Computed values

the gas-phase protolysis BF3 + HCl → BClF2 + HF was studied in ωB97X-D3(BJ), where its B-F distance (reacting bond in the first reactant) equals 1.32 Å, its B-F Mayer bond order (reacting bond in the first reactant) equals 1.25, its Hirshfeld charge on the B in the first reactant equals 0.43 e, its H-Cl distance (reacting bond in the second reactant) equals 1.28 Å and its H-Cl Mayer bond order (reacting bond in the second reactant) equals 0.99. Within HSE06 hybrid DFT, nitrogen in an interstitial position (N_i) in c-BAs (charge state +1) (remark: from a small supercell, whose images affect the defect strongly; rough, as an atom is too loosely held to be harmonic) is found to have an on-site force constant of N (softest direction) of 2.3 eV/Å², an on-site force constant of N (intermediate direction) of 26.5 eV/Å² and an on-site force constant of N (stiffest direction) of 49.7 eV/Å². Yttrium on the silicon site (YSi) in 4H-SiC (4H structure, k site of the Si sublattice, defect charge -1) was studied in r2SCAN meta-GGA, where its distance from Y to C (the 3 nearest C) equals 2.21 Å, its stretching force constant between Y and C (the 3 nearest C) equals 12.1 eV/Å², its distance from Y to C (the 4th nearest C) equals 2.24 Å and its stretching force constant between Y and C (the 4th nearest C) equals 10.6 eV/Å². Chromium on the aluminum site (CrAl) in θ-CuAl2 (I4/mcm) was studied in RPBE (remark: not checked against measurements), where its lowest principal value of the elastic dipole (positive if it expands the crystal) equals -2.8 eV, its middle principal value of the elastic dipole (positive if it expands the crystal) equals -1.0 eV and its highest principal value of the elastic dipole (positive if it expands the crystal) equals 0.6 eV. A defect pair of an oxygen vacancy defect and magnesium on the indium site (VO–MgIn) in bixbyite In2O3 (Ia-3) (charge +2, spin 1/2, on the In site with 6 O at a mean 2.19 Å, about C1 symmetry, nucleus: O with 1 Mg at 2.03 Å and 3 In at 2.19 to 2.36 Å, 2.44 Å from the atom with the most spin) was studied in HSE06 hybrid DFT, where its principal ¹⁷O hyperfine value (smallest in size) equals 3.74 MHz, its principal ¹⁷O hyperfine value (middle in size) equals 4.56 MHz, its principal ¹⁷O hyperfine value (largest in size) equals -141 MHz and its core-polarization part of the isotropic ¹⁷O hyperfine coupling equals 42.2 MHz. Within LAK ΔSCF on r²SCAN geometries, an In atom (with a share of the trapped electrons; neighbours O at 2.08, 2.09 and 2.13 Å; nearest metal In at 2.81 Å; 4.34 Å from the defect) at interstitial H (charge -1; as a hydroxyl; nearest metals Zn at 2.3 Å, In at 2.5 Å, In at 2.6 Å, In at 3.0 Å and Ga at 3.5 Å) in reduced-density amorphous InGaZnO4 (ρ = 5.53 g cm⁻³) (remark: not checked against measurements; a learned potential made the glass; metals trap two of the electrons, and in HSE06 such forms are almost never as stable as charge +1; includes a lasting rearrangement of the glass; without the cell's charged background, about 0.2 eV higher per unit of positive charge) is found to have a core-level In 3d binding-energy shift (relative to its element's mean in the defect-free film) of -0.69 eV. Within LAK on r²SCAN geometries, an O atom (bonded to 1 In and 2 Zn; 1.72 Å from the defect) at interstitial H (charge +1; as a hydroxyl; nearest metals In at 2.5 Å, In at 2.7 Å, In at 2.7 Å, Zn at 2.8 Å and Zn at 3.0 Å) in a-In–Ga–Zn–O with cation ratio In:Ga:Zn = 5:1:6 (remark: such values missed their lab check; a learned potential made the glass) is found to have a quadrupole coupling C_Q of ¹⁷O of 4.10 MHz. Within RPBE + a Boltzmann size-effect model, ZrNi2Si2 (I4/mmm) (averaged over orientations, single crystal with fully diffuse surfaces) (remark: not checked against measurements; its bulk resistivity comes from a calculation that missed its lab check) is found to have a thin-film resistivity at 295 K (5 nm thick) of 25.0 μΩ cm, a thin-film resistivity at 295 K (10 nm thick) of 19.7 μΩ cm, a thin-film resistivity at 295 K (20 nm thick) of 17.0 μΩ cm and a thin-film resistivity at 295 K (50 nm thick) of 15.4 μΩ cm.